Crystal & Case & Method & Remark & Result \\
\hline
non-crystalline In–Ga–Zn oxide with [In]:[Ga]:[Zn] = 4:2:3 & Ga atom (bonded to 4 O at 1.83 to 1.90 Å) (the higher in coupling of 2 such), non-defective cell, melt-quench realization 3 & HSE06 on r2SCAN geometries & such values missed their lab check; a learned potential made the glass; the sign means little, as η is near 1 & NQCC C_Q for Ga-71 17.7 MHz \\
amorphous InGaZnO$_{4}$ (a-InGaZnO$_{4}$) & Ga atom (bonded to 4 O; 3.27 Å from the defect) at an O vacancy holding one H (charge +1; as H on metal; the missing O was bonded to 3 In and 1 Ga; nearest metals Ga at 1.9 Å, In at 2.2 Å, In at 2.4 Å, In at 2.6 Å and Ga at 3.6 Å) & r2SCAN meta-GGA & such values missed their lab check; a learned potential made the glass & NQCC C_Q for Ga-71 12.7 MHz; η$_{Q}$ 0.52 \\
non-crystalline In–Ga–Zn oxide with [In]:[Ga]:[Zn] = 2:2:1 & Ga atom (bonded to 4 O at 1.83 to 1.93 Å), non-defective cell, melt-quench realization 2 & r2SCAN with semicore states & such values missed their lab check; a learned potential made the glass & NQCC C_Q for Ga-71 19.1 MHz \\
amorphous Ga2O3 & Ga atom (bonded to 5 O; 2.46 Å from the defect) at an O vacancy (charge +2; the missing O was bonded to 3 Ga; nearest metals Ga at 2.4 Å, Ga at 2.5 Å, Ga at 2.6 Å, Ga at 3.5 Å and Ga at 3.5 Å) & LAK on r2SCAN geometries & such values missed their lab check; a learned potential made the glass; includes a lasting rearrangement of the glass & NQCC C_Q for Ga-71 23.0 MHz \\
non-crystalline In–Ga–Zn oxide with [In]:[Ga]:[Zn] = 1:2:1 & Ga atom (bonded to 4 O; 3.38 Å from the defect) at interstitial H (charge +1; as a hydroxyl; nearest metals Zn at 2.4 Å, Zn at 2.5 Å, Zn at 2.7 Å, Ga at 3.1 Å and Ga at 3.1 Å) & HSE06 on r2SCAN geometries & such values missed their lab check; a learned potential made the glass & NQCC C_Q for Ga-71 19.1 MHz \\
non-crystalline In–Ga–Zn oxide with [In]:[Ga]:[Zn] = 2:3:1 & Ga atom (bonded to 4 O at 1.84 to 1.88 Å), non-defective cell, melt-quench realization 2 & LAK on r2SCAN geometries & such values missed their lab check; a learned potential made the glass & NQCC C_Q for Ga-71 13.1 MHz \\
amorphous In-Ga oxide (In:Ga = 1:1) & Ga atom (bonded to 4 O; 3.29 Å from the defect) at interstitial H (charge +1; as a hydroxyl; nearest metals In at 2.7 Å, In at 2.7 Å, In at 2.9 Å, Ga at 2.9 Å and In at 3.0 Å) & LAK on r2SCAN geometries & such values missed their lab check; a learned potential made the glass & NQCC C_Q for Ga-71 -15.8 MHz \\
amorphous Ga-Zn-O with Ga:Zn = 5:1 & Ga atom (bonded to 5 O; 3.81 Å from the defect) at an O vacancy (charge +2; the missing O was bonded to 2 Ga and 2 Zn; nearest metals Ga at 2.2 Å, Ga at 2.4 Å, Zn at 2.5 Å, Zn at 2.7 Å and Ga at 3.0 Å) & r2SCAN meta-GGA & such values missed their lab check; a learned potential made the glass; includes a lasting rearrangement of the glass & NQCC C_Q for Ga-71 -11.0 MHz; η$_{Q}$ 0.80 \\
amorphous In-Ga oxide (In:Ga = 1:2) & Ga atom (bonded to 5 O; to 4 O without the defect; 3.76 Å from the defect) at an O vacancy (charge 0; the missing O was bonded to 1 In and 3 Ga; nearest metals In at 1.8 Å, Ga at 1.9 Å, Ga at 2.3 Å, Ga at 2.3 Å and Ga at 3.2 Å) & HSE06 on r2SCAN geometries & such values missed their lab check; a learned potential made the glass & NQCC C_Q for Ga-71 -9.2 MHz \\
non-crystalline In–Ga–Zn oxide with [In]:[Ga]:[Zn] = 4:1:1 & Ga atom (with a share of the trapped electrons; neighbours O at 1.94, 1.95, 1.97 and 2.19 Å; nearest metal In at 2.81 Å; 1.69 Å from the defect) at an O vacancy holding one H (charge -1; as H on metal; the missing O was bonded to 3 In and 1 Zn; nearest metals Ga at 1.7 Å, In at 1.7 Å, In at 2.5 Å, In at 2.9 Å and Zn at 3.2 Å) & r2SCAN meta-GGA & such values missed their lab check; a learned potential made the glass; metals trap two of the electrons, and in HSE06 such forms are almost never as stable as charge +1; the sign means little, as η is near 1 & NQCC C_Q for Ga-71 8.9 MHz; η$_{Q}$ 0.81 \\
non-crystalline In–Ga–Zn oxide with [In]:[Ga]:[Zn] = 1:4:1 & Ga atom (neighbours O at 1.79, 1.83, 1.88 and 1.90 Å; nearest metal Ga at 2.91 Å; 2.97 Å from the defect) at interstitial H (charge +1; as a hydroxyl; nearest metals Ga at 2.4 Å, Ga at 2.6 Å, In at 2.6 Å, Ga at 2.8 Å and Ga at 2.9 Å) & LAK on r2SCAN geometries & such values missed their lab check; a learned potential made the glass; includes a lasting rearrangement of the glass & NQCC C_Q for Ga-71 21.7 MHz; η$_{Q}$ 0.29 \\
amorphous In-Ga oxide (In:Ga = 3:1) & Ga atom (with a share of the trapped electrons; neighbours O at 1.88, 1.90 and 1.93 Å; nearest metal In at 2.69 Å; 1.7 Å from the defect) at an O vacancy holding one H (charge -1; as H on metal; the missing O was bonded to 1 In and 2 Ga; nearest metals Ga at 1.7 Å, Ga at 1.9 Å, In at 2.0 Å, In at 3.2 Å and Ga at 3.2 Å) & HSE06 on r2SCAN geometries & such values missed their lab check; a learned potential made the glass; it may ionize in a larger cell; metals trap two of the electrons, and in HSE06 such forms are almost never as stable as charge +1 & NQCC C_Q for Ga-71 -22.6 MHz; η$_{Q}$ 0.40 \\